Relaxed structures from a DFT study of a C vacancy near the interface of Al2O3 on 4H-SiC(0001)

They can include metastable forms and reference structures, such as a clean host or a free molecule. Learned potentials proposed many of the starting structures, and made any amorphous part.

A periodic cell (Al100C149H8O162Si150, charge +3, net moment 1 μB), relaxed in HSE06:
569
Lattice="10.6706 11.0892 0 -11.5242 11.0892 0 0.2194 0.2714 24.2736" pbc="T T T"
C -3.359 11.881 0.129
C 7.742 11.881 0.127
C -0.78 3.077 0.236
C -3.791 3.74 0.22
C -4.623 6.649 0.236
C 0.43 8.202 0.212
C -5.523 9.62 0.194
C 5.576 9.623 0.183
C -1.212 14.167 0.229
C -4.224 14.831 0.22
C -7.253 15.522 0.187
C 3.846 15.521 0.181
C -5.05 17.74 0.232
C 0 19.292 0.212
C 0.047 0.086 0.293
C -7.676 7.509 0.286
C 3.422 7.511 0.29
C -2.428 8.907 0.257
C -8.52 10.472 0.281
C 2.581 10.475 0.276
C -0.378 11.174 0.284
C -6.362 12.602 0.324
C 4.739 12.604 0.32
C -2.855 19.997 0.256
C 2.204 2.331 0.38
C 1.282 5.231 0.377
C -1.645 5.973 0.435
C 1.777 13.42 0.367
C 0.853 16.319 0.369
C -2.075 17.064 0.431
Si -2.499 2.515 0.798
Si -6.369 6.185 0.774
Si 4.73 6.186 0.774
Si -4.214 8.395 0.796
Si 6.886 8.397 0.793
Si -5.052 11.349 0.808
Si 6.05 11.351 0.804
Si -2.93 13.606 0.795
Si 5.173 14.356 0.847
Si 0.45 1.834 0.891
Si -3.375 5.443 0.908
Si 1.696 7.009 0.872
Si -7.188 9.204 0.911
Si 3.915 9.207 0.906
Si -10.234 9.894 0.888
Si 0.866 9.896 0.88
Si -2.106 10.678 0.851
Si 8.992 10.676 0.858
Si 0.022 12.926 0.877
Si -5.928 14.354 0.851
Si -3.803 16.534 0.907
Si 1.266 18.099 0.869
Si 2.627 4.05 1.008
Si -1.192 7.694 0.989
Si -8.045 12.156 0.992
Si 3.055 12.16 0.982
Si 2.199 15.14 0.999
Si -1.62 18.785 0.991
Si -0.399 4.735 1.062
Si -0.828 15.827 1.057
C -2.503 2.522 2.731
C -6.369 6.225 2.71
C 4.729 6.225 2.712
C -4.198 8.438 2.716
C 6.901 8.439 2.714
C -5.065 11.387 2.728
C 6.038 11.387 2.725
C -2.935 13.612 2.727
C 0.485 1.804 2.786
C -3.371 5.471 2.795
C 1.744 6.968 2.78
C -1.223 7.707 2.845
C -7.217 9.206 2.784
C 3.886 9.207 2.78
C -10.191 9.926 2.78
C 0.909 9.927 2.774
C -2.082 10.669 2.752
C 9.017 10.669 2.758
C -8.06 12.149 2.836
C 3.04 12.151 2.826
C 0.056 12.895 2.774
C -5.93 14.359 2.757
C 5.171 14.36 2.753
C 2.183 15.116 2.845
C -3.8 16.561 2.793
C 1.315 18.057 2.776
C -1.651 18.796 2.846
C 2.611 4.026 2.856
C -0.385 4.742 2.894
C -0.815 15.832 2.887
Si -1.234 1.303 3.394
Si -2.108 4.234 3.432
Si -5.087 4.998 3.385
Si 3.042 5.76 3.413
Si -2.945 7.205 3.4
Si -5.922 7.949 3.354
Si 5.184 7.949 3.351
Si -8.92 8.692 3.41
Si 2.184 8.694 3.398
Si -0.806 9.445 3.402
Si -3.791 10.164 3.367
Si 7.312 10.163 3.373
Si -6.763 10.912 3.413
Si 4.341 10.916 3.403
Si -9.776 11.647 3.42
Si 1.323 11.653 3.403
Si -1.664 12.396 3.382
Si -4.641 13.119 3.363
Si 6.461 13.119 3.361
Si -7.618 13.879 3.438
Si 3.481 13.884 3.426
Si -2.536 15.325 3.43
Si -5.512 16.085 3.386
Si 2.611 16.851 3.411
Si -3.37 18.294 3.405
Si -1.231 20.531 3.417
Si 0.905 3.511 3.463
Si 0.055 6.479 3.454
Si 0.477 14.604 3.452
Si -0.374 17.569 3.459
C -1.23 1.308 5.298
C 0.909 3.516 5.342
C -2.093 4.253 5.322
C -5.08 5.005 5.287
C 3.042 5.749 5.314
C 0.055 6.481 5.336
C -2.943 7.218 5.3
C -5.928 7.954 5.266
C 5.178 7.954 5.265
C -8.916 8.692 5.304
C 2.189 8.696 5.298
C -0.804 9.448 5.295
C -3.797 10.169 5.269
C 7.308 10.168 5.277
C -6.779 10.913 5.302
C 4.327 10.918 5.291
C -9.77 11.65 5.31
C 1.33 11.657 5.297
C -1.661 12.4 5.286
C -4.649 13.126 5.275
C 6.454 13.127 5.273
C -7.628 13.874 5.325
C 3.474 13.878 5.311
C 0.482 14.608 5.329
C -2.523 15.34 5.318
C -5.507 16.089 5.287
C 2.612 16.839 5.305
C -0.374 17.566 5.335
C -3.371 18.304 5.3
C -1.23 20.533 5.305
Si 0.477 1.788 5.935
Si 2.617 4.019 5.937
Si -0.38 4.747 5.935
Si -3.374 5.492 5.914
Si -6.353 6.238 5.914
Si 4.756 6.236 5.912
Si 1.765 6.973 5.917
Si -1.237 7.72 5.896
Si 6.879 8.45 5.911
Si -4.231 8.451 5.899
Si -7.208 9.186 5.913
Si 3.908 9.191 5.894
Si 0.908 9.933 5.886
Si -2.099 10.677 5.888
Si 9.011 10.67 5.914
Si -5.074 11.403 5.903
Si 6.036 11.403 5.902
Si -8.062 12.144 5.925
Si 3.045 12.152 5.902
Si 0.047 12.888 5.913
Si -2.952 13.621 5.918
Si 8.152 13.617 5.921
Si -5.916 14.367 5.918
Si 5.185 14.369 5.909
Si 2.191 15.112 5.926
Si -0.81 15.839 5.937
Si -3.799 16.582 5.919
Si 1.331 18.06 5.939
Si -1.661 18.806 5.923
Si 0.478 21.012 5.928
C 0.484 1.793 7.823
C 2.615 4.026 7.833
C -0.376 4.758 7.828
C -3.36 5.508 7.805
C 4.755 6.238 7.806
C 1.763 6.975 7.834
C -1.229 7.73 7.807
C -4.232 8.453 7.79
C 6.874 8.453 7.805
C -7.213 9.189 7.811
C 3.903 9.199 7.794
C 0.911 9.931 7.796
C -2.103 10.678 7.779
C 9.011 10.675 7.802
C -5.085 11.401 7.793
C 6.026 11.405 7.793
C -8.064 12.151 7.814
C 3.042 12.157 7.79
C 0.052 12.887 7.8
C -2.957 13.623 7.812
C 8.15 13.627 7.816
C -5.915 14.375 7.812
C 5.189 14.377 7.801
C 2.191 15.108 7.814
C -0.808 15.837 7.823
C -3.79 16.588 7.805
C 4.319 17.328 7.808
C 1.33 18.051 7.824
C -1.66 18.809 7.802
C 0.482 21.007 7.814
Si 0.48 8.212 8.298
Si -0.809 3.017 8.428
Si -1.659 5.999 8.421
Si -4.648 6.729 8.436
Si 3.495 7.479 8.409
Si 8.582 8.947 8.433
Si -2.538 8.96 8.394
Si -5.512 9.68 8.44
Si 5.613 9.688 8.449
Si -8.492 10.427 8.448
Si 2.632 10.439 8.391
Si -0.395 11.167 8.369
Si -3.397 11.9 8.422
Si 7.723 11.895 8.43
Si -6.353 12.646 8.421
Si 4.759 12.649 8.406
Si 1.765 13.387 8.423
Si -1.248 14.11 8.425
Si 6.887 14.883 8.446
Si -7.193 15.602 8.441
Si 3.901 15.601 8.431
Si -2.085 17.091 8.437
Si -5.056 17.816 8.447
Si 3.032 18.554 8.445
Si 0.046 19.28 8.446
Si -0.797 22.235 8.432
Si 2.192 2.295 8.451
Si 1.329 5.238 8.451
Si -4.215 14.883 8.456
Si 0.902 16.329 8.451
O 0.542 8.243 10.17
C -0.813 3.023 10.307
C 4.327 4.516 10.348
C -1.627 6.037 10.306
C -4.643 6.729 10.323
C 3.475 7.496 10.297
C -2.538 8.973 10.277
C 8.575 8.955 10.312
C -5.522 9.671 10.345
C 2.62 10.439 10.302
C -0.403 11.134 10.252
C -3.42 11.885 10.321
C 7.705 11.897 10.327
C -6.354 12.66 10.296
C 4.754 12.658 10.28
C 1.766 13.383 10.334
C -1.261 14.082 10.312
C 3.903 15.59 10.332
C -2.07 17.103 10.308
C -5.056 17.815 10.336
C 3.021 18.547 10.341
C 0.054 19.265 10.339
C -0.79 22.226 10.317
C 2.197 2.321 10.37
C 1.319 5.279 10.384
C 5.598 9.69 10.371
C -8.493 10.443 10.356
C -4.207 14.901 10.381
C 6.901 14.911 10.372
C 0.9 16.305 10.358
Si 0.914 9.994 10.827
Si 0.475 1.78 10.899
Si 4.776 6.245 10.933
Si 1.834 6.969 10.9
Si -7.232 9.177 10.948
Si 3.901 9.206 10.936
Si -2.126 10.689 10.88
Si 9.008 10.67 10.902
Si 3.066 12.188 10.927
Si 0.047 12.878 10.881
Si -2.98 13.602 10.899
Si 8.147 13.615 10.88
Si -5.904 14.366 10.934
Si 5.194 14.372 10.92
Si 2.197 15.109 10.938
Si -0.837 15.832 10.932
Si 4.321 17.326 10.933
Si 2.635 4.038 10.97
Si -0.414 4.744 10.962
Si -3.347 5.567 11.022
Si -1.441 7.717 10.98
Si -4.266 8.442 10.983
Si 6.888 8.44 10.998
Si -5.138 11.395 10.97
Si 5.997 11.424 10.97
Si -8.039 12.169 10.956
Si -3.733 16.646 11.034
Si 1.32 18.022 10.963
Si -1.666 18.824 10.954
Si 0.479 20.978 10.956
H 0.489 1.744 12.374
H 4.695 6.266 12.421
O 1.682 7.314 12.435
H 0.076 12.749 12.354
H 4.317 17.301 12.423
O -0.569 4.669 12.537
O -1.277 7.997 12.545
O 9.088 10.732 12.533
O -2.015 10.752 12.517
O 8.051 13.549 12.541
O -0.946 15.763 12.512
O -3.142 5.79 12.635
O -4.166 8.336 12.581
O 6.912 8.294 12.594
O -7.33 9.245 12.597
O 3.735 9.316 12.586
O -5.357 11.411 12.595
O 5.801 11.541 12.613
O -7.895 12.242 12.635
O 3.182 12.247 12.589
O -3.105 13.496 12.56
O -5.926 14.269 12.61
O 5.189 14.26 12.598
O 2.36 15.098 12.62
O 1.409 17.962 12.622
O -1.777 18.987 12.607
O 0.465 20.759 12.598
O 2.789 4.041 12.665
O -3.517 16.804 12.663
Al -6.831 10.793 13.489
Al 3.594 13.973 13.53
Al -3.113 7.374 13.606
Al 2.295 8.517 13.623
Al 4.301 10.977 13.572
Al -7.498 13.889 13.564
Al -3.408 18.526 13.558
Al -1.732 4.006 13.686
Al -1.116 9.522 13.678
Al 6.523 13.361 13.662
Al -2.157 15.238 13.662
Al 1.588 19.544 13.674
Al -1.331 20.492 13.69
Al 9.18 12.08 13.76
Al -2.026 12.2 13.758
Al -4.628 13.465 13.773
Al 2.124 16.462 13.947
Al 2.623 5.196 14.116
O 0.665 9.226 14.105
O -1.213 13.736 14.12
O -0.744 2.565 14.154
O 10.51 11.084 14.409
O -3.383 3.722 14.546
O -0.799 11.135 14.512
O 2.875 6.957 14.615
O -2.407 8.786 14.631
O -8.361 10.105 14.594
O 2.868 10.116 14.631
O -3.611 12.121 14.609
O 7.571 12.093 14.587
O 4.591 12.835 14.572
O -6.378 12.969 14.645
O -3.78 14.877 14.581
O -2.809 19.989 14.618
O 3.518 15.407 14.733
O 2.454 18.116 14.726
O 3.969 4.258 14.804
Al 0.99 10.918 14.839
O 0.067 19.832 14.78
Al -9.981 11.001 14.886
O 1.502 12.624 14.855
O -9.474 12.728 14.889
O 1.244 4.482 15.011
O -1.376 5.169 15.037
O 0.844 15.575 14.964
Al 0.71 2.729 15.107
O -5.93 10.406 15.135
O 5.27 10.401 15.144
Al 0.257 13.822 15.06
O -1.744 16.329 15.054
O -3.89 17.906 15.236
O -3.549 6.765 15.264
Al -3.196 5.073 15.727
Al -3.547 16.231 15.73
Al -4.434 11.172 15.797
Al 6.749 11.169 15.793
Al 0.077 5.471 15.961
Al -0.27 16.539 15.985
Al -7.267 9.583 16.073
Al 3.928 9.583 16.065
Al -3.356 19.461 16.226
Al -2.984 8.343 16.271
Al 4.335 12.44 16.264
Al -6.796 12.451 16.274
O 0.877 6.974 16.361
Al 2.821 7.142 16.408
Al 4.013 15.454 16.427
Al -7.067 15.437 16.494
Al 2.418 18.221 16.486
O 0.562 10.531 16.618
O -10.509 10.655 16.626
O -0.583 13.423 16.637
O 0.56 17.941 16.63
Al -0.044 19.672 16.613
O -0.119 2.385 16.679
O 5.813 15.433 16.741
O 4.531 7.949 16.778
O -6.57 7.971 16.829
O 2.308 8.834 16.823
O -8.786 8.853 16.841
O -5.298 15.436 16.797
Al 0.36 8.599 16.882
O -3.735 9.993 16.898
O 7.412 10.008 16.919
O -5.136 12.452 16.912
O 6.002 12.485 16.853
O -7.626 11.09 17.021
O 3.552 11.062 17.029
O 3.629 13.829 17.134
O 3.191 5.525 17.223
O -1.417 8.453 17.181
O -7.485 13.832 17.182
O -1.807 19.517 17.156
O -2.213 5.058 17.312
O -2.633 16.127 17.321
O 2.829 16.587 17.265
Al -0.197 11.97 17.549
Al 0.242 0.916 17.587
O 0.34 4.766 17.634
O -0.077 15.75 17.631
O -3.82 7.427 17.733
Al -4.667 14.006 17.731
Al 6.433 14.019 17.714
O -4.231 18.515 17.706
Al -1.051 3.575 17.783
Al 2.005 10.449 17.795
Al -1.481 14.617 17.759
Al -9.175 10.409 17.859
O -2.986 13.681 18.098
O 8.113 13.712 18.098
Al 5.63 7.75 18.189
Al -5.489 7.756 18.225
O 1.45 12.137 18.285
Al 1.886 5.123 18.45
Al -2.482 6.443 18.386
O -9.676 12.151 18.393
Al 1.445 16.239 18.416
Al -2.883 17.542 18.364
O -1.418 11.172 18.564
O 9.66 11.223 18.558
Al -8.254 13.16 18.622
Al 2.843 13.191 18.589
O 0.157 20.128 18.623
O 0.554 8.97 18.672
Al -3.992 10.29 18.694
Al 7.132 10.288 18.696
O -5.567 9.461 18.887
O 5.539 9.455 18.862
Al -1.621 20.127 18.991
Al -1.237 9.068 19.061
O 2.364 3.527 19.217
O -0.882 13.663 19.236
O 1.932 14.614 19.205
O -0.467 2.634 19.259
O 2.699 9.94 19.303
O -8.397 9.964 19.347
O -1.309 7.218 19.435
Al -2.37 12.512 19.41
Al 8.723 12.54 19.41
O -5.366 14.531 19.379
O 5.721 14.532 19.358
O -1.704 18.302 19.423
O -5.748 6.439 19.528
O 5.344 6.441 19.505
O -4.147 11.877 19.548
O 6.937 11.887 19.537
O -6.924 12.25 19.503
O 4.159 12.25 19.478
O -2.944 9.283 19.644
O 8.194 9.28 19.622
O 1.707 6.413 19.68
Al -6.795 10.441 19.693
Al 4.303 10.436 19.669
O 1.268 17.501 19.683
O -2.98 5.477 19.782
O -3.402 16.59 19.769
Al 1.352 19.492 19.849
Al 1.79 8.399 19.87
Al -4.64 5.095 19.968
Al -5.056 16.193 19.955
Al 0.567 13.927 20.143
Al 1 2.827 20.154
Al -5.624 13.132 20.484
Al 5.479 13.122 20.462
O -7.728 8.108 20.629
O 3.368 8.112 20.646
Al -1.673 6.275 20.945
Al -2.1 17.369 20.933
O -0.908 9.677 20.955
O 1.097 12.438 21.026
O -1.318 20.771 20.964
Al -6.676 6.878 21.08
Al 4.43 6.877 21.068
O -10.007 12.446 21.058
O 0.683 4.178 21.213
O -1.911 12.221 21.208
O 9.187 12.233 21.205
O 0.238 15.267 21.205
Al 1.512 5.803 21.444
Al -2.602 9.174 21.445
Al 8.515 9.179 21.423
O 4.503 10.308 21.43
Al 1.076 16.894 21.434
O 1.363 9.117 21.529
O -6.595 10.306 21.452
Al -0.37 11.333 21.497
Al 10.723 11.334 21.506
O 0.938 20.175 21.529
O 3.421 5.461 21.612
O -7.115 13.637 21.618
O 3.989 13.632 21.605
O 2.99 16.546 21.612
O -0.062 6.847 21.728
O -2.816 7.382 21.736
O -0.503 17.926 21.736
O -3.243 18.481 21.723
O -4.661 5.13 21.798
O -4.325 13.419 21.798
O 6.776 13.42 21.787
O -5.089 16.23 21.788
O -5.369 7.863 21.862
O 5.727 7.866 21.855
O -1.848 4.69 22.027
O -3.844 10.35 21.991
O 7.26 10.353 21.968
O -2.287 15.781 22.021
Al -8.079 9.32 22.058
Al 3.024 9.328 22.069
Al 2.553 12.525 22.134
Al -8.55 12.525 22.154
Al -3.273 12.023 22.39
Al 7.829 12.023 22.386
Al -3.44 3.946 22.528
Al -0.005 8.519 22.538
Al -5.36 9.579 22.508
Al 5.746 9.586 22.492
Al -3.874 15.041 22.528
Al -0.439 19.606 22.534
Al -4.219 6.77 22.585
Al -7.584 15.149 22.634
Al 3.517 15.146 22.626
Al -4.641 17.868 22.578
Al -0.257 4.214 22.756
Al -0.696 15.314 22.751
O -7.557 8.054 23.149
O -1.736 9.146 23.133
O -8.341 10.957 23.056
O 2.768 10.962 23.05
O -0.027 11.439 23.144
O -2.167 20.237 23.133
O 2.605 2.817 23.199
O 1.223 5.268 23.239
O 3.532 8.054 23.154
O -11.138 11.452 23.155
O 2.181 13.901 23.186
O 0.794 16.352 23.232
H -6.169 12.869 23.505
H 4.935 12.871 23.5
H -1.375 6.288 23.62
H -1.805 17.385 23.617
